Computed values

Q: What does r2SCAN meta-GGA give for FeCo2Pd3 in Cm (remark: doubtful: it includes the strain energy of another functional's geometry)?
A: The energy of mixing from FeCo5 and FePd5 in the Cm structure is 34.65 meV/atom.